| formula | symmetry | case | theory | remark | result | expt. |
|---|---|---|---|---|---|---|
| Ti$_{2}$CS | R3m | at the lattice parameters of Hf$_{2}$CS | r²SCAN | doubtful: the average over energy may be far from the value at the Fermi level itself, and can even change the other way | density of electronic states g(E) within roughly 0.2 eV on either side of the Fermi level 0.266 states/eV per atom | - |
| Cs$_{3}$TlF$_{4}$ | R3m | (0001) in-plane biaxial strain of +2%, no out-of-plane cell relaxation | G0W0+BSE | - | E$_{b}$^exc of the direct-exciton ground state 1.661 eV; excitation energy of the lowest-lying bright excitonic state 5.644 eV; refractive index at 589 nm including excitonic effects 1.642 | - |
| YGa$_{4}$BN$_{6}$ | P3m1 | - | LDA | - | theoretical lowest direct band-gap energy E$_{dir}$ 1.791 eV | - |
| ZrGe | Cmcm | - | r²SCAN | - | volume per atom 18.8 Å^3/atom | - |
| ordered GaP$_{0.2}$Sb$_{0.8}$ | I$\bar{4}$ | - | PET-OMat-S+D3(BJ) (machine-learned potential) | - | B$_{0}$ 55 GPa | - |
| LaIrAs | I4$_{1}$md | - | MN15-L | - | density of electronic states g(E) within roughly 0.2 eV on either side of the Fermi level 0.513 states/eV per atom | - |
| Cs2YbCl4 | I4/mmm | - | r²SCAN | - | ΔH$_{f}$ -2.47 eV per atom | - |
| MgCdSe2 | P21/m | - | r²SCAN | - | ΔH$_{f}$ -0.99 eV per atom | - |
| Ta$_{3}$RuN$_{4}$ | P$\bar{6}$m2 | - | GGA-PBEsol | - | lowest zone-center optical phonon frequency (negative if imaginary) -184.4 1/cm | - |
| CoCu$_{5}$ | P4/mmm | - | LDA | doubtful: it includes the strain energy of another functional's geometry | ΔH$_{f}$ 0.08 eV per atom | - |
| Y$_{2}$Se$_{2}$Te | P$\bar{3}$m1 | - | GGA-PBEsol | without LO-TO splitting | highest phonon wavenumber at q = 0 (without LO–TO splitting) 200 1/cm | - |
| InGaBP3 | P3m1 | -1% uniaxial strain along [0001] | GGA-PBEsol | - | theoretical lowest direct band-gap energy E$_{dir}$ 0.189 eV | - |
| OsAlO$_{4}$ | P2$_{1}$/c | - | GGA-PBEsol | without LO-TO splitting | highest phonon wavenumber at q = 0 (without LO–TO splitting) 759 1/cm | - |
| Ru | R$\bar{3}$m | - | GFN1-xTB (tight binding) | without LO-TO splitting | highest phonon wavenumber at q = 0 (without LO–TO splitting) 208 1/cm | - |
| TaNb$_{2}$Ru | F$\bar{4}$3m | - | PET-OMat-S (machine-learned potential) | - | speed of sound (longitudinal, polycrystalline) 5.252 km/s; speed of sound (shear waves, polycrystal) 2.624 km/s; Debye temperature (elastic) 341.4 K | - |
| POFCl$_{2}$ | P2$_{1}$/c | P = 6 GPa | r2SCAN+D4 | - | volume per atom 16.4 Å^3/atom | - |
| SiC | Imm2 | (001) biaxial strain, ε = -1.5% | r²SCAN | - | unit cell dimension a 3.022 Å; b lattice parameter 5.551 Å; c-axis length 5.260 Å; density 3.018 g/cc; ⟨d$_{NN}$⟩ 1.736 Å; minimum first-shell distance around Si 1.859 Å | unstrained SiC (phase not stated): density = 3.16 g/cm³ (293 K, high purity) |
| RbPSSe$_{2}$ | Immm | - | PET-OMAD-S (machine-learned potential) | - | volume per atom 29.1 Å^3/atom | - |
| VRu$_{2}$Si | P4/mmm | - | GGA-PBEsol | - | B$_{0}$ 280 GPa | - |
| ordered YSi$_{0.75}$Ge$_{0.25}$ | Cm | - | MS1 | - | ΔH$_{f}$ -0.84 eV per atom | - |
| Hg$_{3}$PtSn$_{8}$ | Pm$\bar{3}$m | at the lattice parameters of Zn$_{3}$PtSn$_{8}$ | r²SCAN | - | theoretical bandgap 0.00 eV | - |
| Sc2InN3 | P-3m1 | +1% uniaxial strain along [0001] | r²SCAN | - | theoretical bandgap 1.36 eV | - |
| CsRbSn2O3 | R-3m | -2.4% biaxial strain in the (10-10) plane | HISS | without LO-TO splitting | highest phonon wavenumber at q = 0 (without LO–TO splitting) 743 1/cm | - |
| CdSiP$_{2}$ | I$\bar{4}$2d | +1.5% [100] uniaxial strain | N12 | - | volume per atom 20.6 Å^3/atom | - |
| KAuF6 | R-3 | - | BEEF-vdW | doubtful | electron effective mass 5.04 m0 | - |
| Ni$_{2}$AuGa | Fm$\bar{3}$m | - | GGA-PBEsol | - | ΔH$_{f}$ -0.21 eV per atom | - |
| Al$_{2}$Ga$_{2}$N$_{2}$AsSb | Pmm2 | - | r²SCAN | - | ΔH$_{f}$ -0.35 eV per atom | - |
| AlF$_{3}$ | Pm$\bar{3}$m | - | LDA | - | theoretical bandgap 7.43 eV | AlF3 (R-3c): band gap = 11.0 eV (approximate value) |
| TiIn | P4/mmm | on the lattice of TiAl | r2SCAN+SOC | - | ρλ perpendicular to the c-axis 9.631 10⁻¹⁶ Ω m²; (ρλ)_c 14.74 10⁻¹⁶ Ω m² | - |
| CdZn$_{2}$SeTe$_{2}$ | Imm2 | - | Stillinger-Weber (force field) | - | volume per atom 28.1 Å^3/atom | - |
| ZnHfSiO$_{5}$ | C2/c | - | GGA-PBEsol | - | electron effective mass 0.49 m0 | - |
| ordered Ge$_{0.5}$Si$_{2.5}$N$_{4}$ | F$\bar{4}$3m | P = 2 GPa | HSE | - | theoretical lowest direct band-gap energy E$_{dir}$ 4.944 eV | - |